DFT results

compound	space group	case	theory	remark	ΔHf [eV per atom]	measured
GeNb₇	Pm3̄, No. 200	-	PET-OMat-S (machine-learned potential)	-	-0.11	-
TiCo2NiAl2	Amm2	-	DFT-r2SCAN	-	-0.53	-
Na2ZnSiSe4	I-4	-	DFT-HSE06	-	-0.93	-
Hf₂S₂SeTe	Cm, No. 8	-	HSE06+D3(BJ)	doubtful: it includes the strain energy of another functional's geometry	-1.54	-
GaSi₃Sr₄	Pmm2, No. 25	-	DFT-r2SCAN	-	-0.54	-
Al₂WZn	Pmm2, No. 25	-	DFT-PBEsol	-	-0.02	-
Ge₅Se₅SnTe	P3m1, No. 156	-	DFT-PBEsol	-	-0.25	-
Hg₂Pb₃S₄Te	Imm2, No. 44	-	WC	doubtful: it includes the strain energy of another functional's geometry	-0.31	-
CsCl-type HfIr	-	-	DFT (LDA)	-	-0.88	HfIr (phase not stated): formation enthalpy = -196.1 kJ/mol (crystal structure not reported)
OPb₃Si	Pm3̄m, No. 221	-	DFT-PBEsol	-	-0.07	-
Cu₁₂FeIn₃	P4/mmm, No. 123	-	DFT-r2SCAN	-	0.06	-
MgPbSSe	R3m, No. 160	R3m order with 25% unlike pairs	DFT-PBEsol	-	-0.90	-
Ga₂Hf₂Nb	P4/mbm, No. 127	-	PET-OMat-S (machine-learned potential)	-	-0.42	-
Ge₂Nb₂W	P4/mbm, No. 127	-	DFT-r2SCAN	-	-0.24	-
C11b NbSi₂	-	-	DFT (LDA)	-	-0.53	NbSi2 (P6222): formation enthalpy = -138.2 kJ/mol, or -0.4774 eV/atom
Ag₃AuC₄N₄S₄	P1, No. 1	-	PET-OMAD-S (machine-learned potential)	-	0.28	-
FeCoGa	P63/mmc	-	RPA@PBEsol	doubtful: it includes the strain energy of another functional's geometry	-0.11	-
GeAs2S2Te2	Pmm2	-	DFT-r2SCAN	-	0.06	-
RbBeSb	P63/mmc	-	PBEsol+D3	-	-0.20	-
CrMn3P4	Pm	-	PET-OMat-S (machine-learned potential)	-	-0.63	-
B₂CrNb	Amm2, No. 38	-	DFT-r2SCAN	-	-0.53	-
Fe₂NiPt₂Rh₃	Amm2, No. 38	-	PET-OMat-S (machine-learned potential)	-	-0.04	-
Co₂IrPdSi₄	Pmmm, No. 47	-	DFT-r2SCAN	-	-0.17	-
La₂MgO₅Pb	Immm, No. 71	-	rSCAN	-	-2.89	-